Ba₂IrCu (R3m); DFT-r2SCAN; density of states N(E) averaged over approximately EF ± 0.2 eV: 0.502 states/eV per atom
TaPd (P4/mmm); DFT-PBEsol; density of states N(E) averaged over approximately EF ± 0.2 eV: 0.745 states/eV per atom; ⟨vF⟩: 5.417 10⁵ m/s; shear modulus (VRH average): 86.86 GPa; aggregate Young's modulus Y (VRH): 231.4 GPa; elastic modulus C11: 413.6 GPa; elastic modulus C12: 108.7 GPa
Ga₄AlN₂As₃ (R3m), (0001) in-plane biaxial strain of +1%; DFT-r2SCAN; density of states N(E) averaged over approximately EF ± 0.2 eV: 0.090 states/eV per atom; total energy per atom referenced to zero strain: 2.033 meV per atom; avg. in-plane stress (+ = tension): 1.784 GPa
YRhC₂ (Amm2), +2% uniaxial deformation along [010]; DFT-r2SCAN; density of states N(E) averaged over approximately EF ± 0.2 eV: 0.188 states/eV per atom; ⟨vF⟩: 3.754 10⁵ m/s; total energy per atom referenced to zero strain: 3.431 meV per atom; applied uniaxial stress (σ > 0 for tension): 4.115 GPa
Hf3ZrAl2 (P-3m1), on the lattice of Hf3NbAl2; PBEsol+SOC; density of states N(E) averaged over approximately EF ± 0.2 eV: 0.913 states/eV per atom
LaFeSi₃ (I4mm); DFT (LDA); density of states N(E) averaged over approximately EF ± 0.2 eV: 0.457 states/eV per atom
ordered Al₀.₈Ga₀.₂ (I4/m), cell parameters taken from Al₄Si; DFT (LDA); density of states N(E) averaged over approximately EF ± 0.2 eV: 0.369 states/eV per atom
RuAl (Cmme); r2SCAN+SOC; density of states N(E) averaged over approximately EF ± 0.2 eV: 0.904 states/eV per atom
Si₃Al₅ (Cmmm); SCAN (remark: doubtful); density of states N(E) averaged over approximately EF ± 0.2 eV: 0.384 states/eV per atom
MnNi₇ (Fm3̄m); DFT (LDA); density of states N(E) averaged over approximately EF ± 0.2 eV: 1.439 states/eV per atom; spin polarization near EF: -46.65 %; maximum site-projected spin moment: 3.038 Bohr magnetons
SrMo₂Si₂C (P4/mmm); DFT-PBEsol; density of states N(E) averaged over approximately EF ± 0.2 eV: 0.474 states/eV per atom; shear modulus (VRH average): 104.2 GPa; aggregate Young's modulus Y (VRH): 255.5 GPa; elastic modulus C11: 387.1 GPa; elastic modulus C12: 76.16 GPa; elastic modulus C13: 69.82 GPa
Hf₂GaBi₃ (P4̄m2); DFT-r2SCAN; density of states N(E) averaged over approximately EF ± 0.2 eV: 0.425 states/eV per atom
MnCuZn₆ (P4/mmm), +2% (001) biaxial strain, out-of-plane dimension fixed; mTASK; density of states N(E) averaged over approximately EF ± 0.2 eV: 0.232 states/eV per atom; spin polarization near EF: -16.71 %; maximum site-projected spin moment: 4.153 Bohr magnetons
BaIr₂As₂ (I4/mmm); MS2; density of states N(E) averaged over approximately EF ± 0.2 eV: 0.552 states/eV per atom
ScCd₂ (P6/mmm); BEEF-vdW; density of states N(E) averaged over approximately EF ± 0.2 eV: 0.803 states/eV per atom; ⟨vF⟩: 4.625 10⁵ m/s; shear modulus (VRH average): 30.78 GPa; aggregate Young's modulus Y (VRH): 78.54 GPa; elastic modulus C11: 115.7 GPa; elastic modulus C12: 40.53 GPa
Zr₃TaC₂N₂ (R3̄m); r2SCAN+D3(BJ)-ATM; density of states N(E) averaged over approximately EF ± 0.2 eV: 0.293 states/eV per atom
TaV₂Mo₅ (I4/mmm); DFT-r2SCAN; density of states N(E) averaged over approximately EF ± 0.2 eV: 0.508 states/eV per atom
CaLu2AlO (P4/mmm), on the lattice of CaY2AlO; LAK; density of states N(E) averaged over approximately EF ± 0.2 eV: 0.526 states/eV per atom
La₂RhPd (P4/mmm); DFT-PBEsol; density of states N(E) averaged over approximately EF ± 0.2 eV: 0.595 states/eV per atom; shear modulus (VRH average): 16.12 GPa; aggregate Young's modulus Y (VRH): 45.50 GPa; elastic modulus C11: 125.1 GPa; elastic modulus C12: 67.75 GPa; elastic modulus C13: 66.53 GPa
Au5InP (P4/mmm); HSE12+SOC; density of states N(E) averaged over approximately EF ± 0.2 eV: 0.238 states/eV per atom
RuRh₃ (P6₃/mmc); DFT-r2SCAN; density of states N(E) averaged over approximately EF ± 0.2 eV: 1.380 states/eV per atom
ScMg₃ (P6₃/mmc); r2SCAN+rVV10; density of states N(E) averaged over approximately EF ± 0.2 eV: 0.862 states/eV per atom
MoAl (P6₃/mmc), cell parameters taken from TaAl; DFT-PBEsol; density of states N(E) averaged over approximately EF ± 0.2 eV: 0.744 states/eV per atom; ⟨vF⟩: 5.190 10⁵ m/s
AlMo₅ (Cmmm); optB86b-vdW; density of states N(E) averaged over approximately EF ± 0.2 eV: 0.806 states/eV per atom
Pt2Mo-type VNi₂ (Immm), +2% uniaxial deformation along [001]; DFT-HSE06; density of states N(E) averaged over approximately EF ± 0.2 eV: 0.592 states/eV per atom; ⟨vF⟩: 5.034 10⁵ m/s; total energy per atom referenced to zero strain: 3.219 meV per atom; applied uniaxial stress (σ > 0 for tension): 4.649 GPa
TaAlSi (Fdd2); optB88-vdW; density of states N(E) averaged over approximately EF ± 0.2 eV: 0.309 states/eV per atom
LaYBi2 (R-3m), -0.5% biaxial strain in the (10-10) plane; r2SCAN+SOC; density of states N(E) averaged over approximately EF ± 0.2 eV: 0.152 states/eV per atom; ⟨vF⟩: 6.139 10⁵ m/s; total energy per atom referenced to zero strain: 0.500 meV per atom; avg. in-plane stress (+ = tension): -0.473 GPa
Li3Zn (P63/mmc); DFT-r2SCAN; density of states N(E) averaged over approximately EF ± 0.2 eV: 0.365 states/eV per atom
CoSc₃N (Pm3̄m); DFT-HSE06; density of states N(E) averaged over approximately EF ± 0.2 eV: 0.546 states/eV per atom; spin polarization near EF: 37.25 %; shear modulus (VRH average): 66.28 GPa; aggregate Young's modulus Y (VRH): 166.2 GPa; elastic modulus C11: 184.8 GPa; elastic modulus C12: 76.53 GPa
C38-type MnGeAl; PBEsol+SOC; density of states N(E) averaged over approximately EF ± 0.2 eV: 0.572 states/eV per atom
Ti₂TaWC₄ (P2/m); MS0; density of states N(E) averaged over approximately EF ± 0.2 eV: 0.314 states/eV per atom
AuPd₃In₂ (Amm2); DFT-r2SCAN; density of states N(E) averaged over approximately EF ± 0.2 eV: 0.302 states/eV per atom; directionally averaged bare plasma frequency: 5.875 eV; ρ × λ (directional average): 13.11 10⁻¹⁶ Ω m²